Simulation summary

Crystal; Symmetry; Method; Result
ZnRh9Fe2; P4/mmm, #123; DFT (r2SCAN); magnetic moment per atom 0.00 μB per atom
MnHgCl4; R-3m, #166; r2SCAN+U+rVV10; "Hg 5d PDOS per atom integrated over occupied states 10; centre of gravity of the occupied Hg 5d states with respect to the top of the valence band -5.55 eV; Mn 3d PDOS per atom integrated over occupied states 5.2; centre of gravity of the occupied Mn 3d states with respect to the top of the valence band -2.79 eV; Cl 3p PDOS per atom integrated over occupied states 5.6; centre of gravity of the occupied Cl 3p states with respect to the top of the valence band -2.29 eV"
PaCuGe; P-6m2; DFT (r2SCAN); "absorptive part of the interband relative permittivity at 0.5 eV 73; absorptive part of the interband relative permittivity at 0.75 eV 31; absorptive part of the interband relative permittivity at 1 eV 25; absorptive part of the interband relative permittivity at 1.25 eV 24; absorptive part of the interband relative permittivity at 1.5 eV 24; absorptive part of the interband relative permittivity at 2 eV 25"
GaCo3Ti2; P-3m1, #164; DFT (r2SCAN); "logarithmic volume derivative of the magnetic moment 2.11; bulk modulus 178 GPa"
Ta3GaC; Cmcm; DFT (r2SCAN); DOS at the Fermi level 0.38 per eV per atom
ScY2Te; Amm2, #38; r2SCAN+rVV10; "T_vis of a 10 nm film 32 %; spectral extent of optical hyperbolicity 0.00 eV; average interband ε₂ between 800 and 2500 nm 33"
NaTaF6; Fm-3m; DFT (r2SCAN); E(VB) − E(VB−1) 0.00 eV
Rb2N2Cl; C2/m, #12; r2SCAN+rVV10; "electron m* at 2° relative to the a axis 1.3 m_e; me* along b 3.2 m_e; electron effective mass at 2° from c* 23 m_e"
Cs2HgZn2Se4; C2/m; r2SCAN+rVV10; "E_above_hull 51 meV per atom; cohesive energy 2.77 eV/atom; volumetric mass density 5.80 g cm⁻³; formation enthalpy with spin-orbit coupling -0.938 eV/atom"
W2Ag2O7; P-1, #2; DFT (r2SCAN); "elastic constant C45 10.0 GPa; elastic constant C46 -0.7 GPa; elastic constant C56 6.6 GPa"
Zn2Au4CuMg; R-3m, #166; DFT (r2SCAN); ρ × λ (worst axis) 12.7 ×10⁻¹⁶ Ω m²
Au3Sr7; P63mc, #186; DFT (r2SCAN); Fermi-level density of states g(EF) in the presence of SOC 0.73 per eV per atom